Formula, Case, Method, Remark, k_t² [%]
"GaN (wurtzite), La content 16.7% of cation sites", "(0001) film at -3% biaxial strain, one quasi-random Ga40La8N48 cell", DFT (PBEsol), not checked against measurements, 0.6
wurtzite GaN with 8.33% Li and 16.7% Si on the cation sublattice, "stress-free, one quasi-random Ga36Si8Li4N48 cell", DFT (r2SCAN), not checked against measurements, 1.5
wurtzite-type Al0.67Sc0.33N doped with hafnium on 2.08% of the cation sites and carbon on 2.08% of the anion sites, "stress-free, one quasi-random Al31Sc16HfCN47 cell", r²SCAN+rVV10, this method missed its lab check, 23.9
wurtzite AlN with 16.7% Zn and 16.7% Hf on the cation sublattice, "(0001) film at -2% biaxial strain, one quasi-random Al32Zn8Hf8N48 cell", DFT (LDA), the same calculation in r2SCAN+rVV10 missed its lab check, 8.8
wurtzite GaN with Be on 6.25% of the cation sites and compensating vacancies on 2.08% of the N sites, "stress-free, one quasi-random Ga45Be3N47 cell", DFT (r2SCAN), not checked against measurements, 1.5
wurtzite AlN with Zr on 6.25% of the cation sites and compensating vacancies on 2.08% of the cation sites, "(0001) film at -1% biaxial strain, one quasi-random Al44Zr3N48 cell", DFT (r2SCAN), the same calculation in r2SCAN+rVV10 missed its lab check, 10.2
wurtzite GaN with 12.5% Sr and 12.5% Hf on the cation sublattice, "stress-free, one quasi-random Ga36Sr6Hf6N48 cell", r²SCAN+rVV10, not checked against measurements, 2.9
"AlN (wurtzite), Er content 25% of cation sites", "stress-free, one quasi-random Al36Er12N48 cell", DFT (PBEsol), the same calculation in r2SCAN+rVV10 missed its lab check, 13.3
"wurtzite-type AlN with scandium on 25% of the cation sites, filling adjoining basal planes sequentially", "stress-free, Al36Sc12N48 cell", DFT (LDA), the same calculation in r2SCAN+rVV10 missed its lab check, 8.1
wurtzite Al0.67Sc0.33N with B on 12.5% of the cation sites, "stress-free, one quasi-random Al26Sc16B6N48 cell", DFT (LDA), the same calculation in r2SCAN+rVV10 missed its lab check, 24.3
wurtzite AlN with 16.7% Mg and 16.7% Hf on the cation sublattice, "(0001) film at -1% biaxial strain, one quasi-random Al32Mg8Hf8N48 cell", r²SCAN+rVV10, this method missed its lab check, 13.9
wurtzite AlN with 12.5% Sr and 12.5% Si on the cation sublattice, "stress-free, one quasi-random Al36Sr6Si6N48 cell", DFT (PBEsol), the same calculation in r2SCAN+rVV10 missed its lab check, 4.4
w-Al0.67Sc0.33N with 8.33% P on the anion sublattice, "stress-free, one quasi-random Al32Sc16P4N44 cell", DFT (PBEsol), the same calculation in r2SCAN+rVV10 missed its lab check, 11.9
"AlN (wurtzite), B content 4.17% of cation sites", "(0001) film at -3% biaxial strain, one quasi-random Al46B2N48 cell", DFT (r2SCAN), the same calculation in r2SCAN+rVV10 missed its lab check, 2.0
wurtzite AlN with Mg on 8.33% of the cation sites and Zr on 8.33% of the cation sites, "(0001) film at +1% biaxial strain, one quasi-random Al40Mg4Zr4N48 cell", DFT (PBEsol), the same calculation in r2SCAN+rVV10 missed its lab check, 16.0
wurtzite GaN with Be on 25% of the cation sites and Si on 25% of the cation sites, "stress-free, one quasi-random Ga24Be12Si12N48 cell", hybrid DFT (HSE06), not checked against measurements, 0.7
"AlN (wurtzite), Dy content 16.7% of cation sites", "stress-free, one quasi-random Al40Dy8N48 cell", hybrid DFT (HSE06), the same calculation in r2SCAN+rVV10 missed its lab check, 9.2
wurtzite GaN with 12.5% Zn and 4.17% W on the cation sublattice, "stress-free, one quasi-random Ga40Zn6W2N48 cell", DFT (PBEsol), not checked against measurements, 1.5
"AlN (wurtzite), Gd content 16.7% of cation sites", "(0001) film at -3% biaxial strain, one quasi-random Al40Gd8N48 cell", DFT (LDA), the same calculation in r2SCAN+rVV10 missed its lab check, 3.5
wurtzite Al0.75Sc0.25N with Ga on 8.33% of the cation sites, "(0001) film at -3% biaxial strain, one quasi-random Al32Sc12Ga4N48 cell", DFT (LDA), the same calculation in r2SCAN+rVV10 missed its lab check, 5.9
wurtzite AlN with Ca on 16.7% of the cation sites and Zr on 16.7% of the cation sites, "(0001) film at -3% biaxial strain, one quasi-random Al32Ca8Zr8N48 cell", DFT (LDA), the same calculation in r2SCAN+rVV10 missed its lab check, 4.9
wurtzite AlN with 8.33% Ca and 8.33% Ti on the cation sublattice, "(0001) film at 0% biaxial strain, one quasi-random Al40Ca4Ti4N48 cell", r²SCAN+rVV10, this method missed its lab check, 8.6
wurtzite Al0.67Sc0.33N with 2.08% Ca and 2.08% Ti on the cation sublattice, "stress-free, one quasi-random Al30Sc16TiCaN48 cell", r²SCAN+rVV10, this method missed its lab check, 22.8
hexagonal wurtzite AlN, (0001) film at +3% biaxial strain, DFT (PBEsol), the same calculation in r2SCAN+rVV10 missed its lab check, 17.1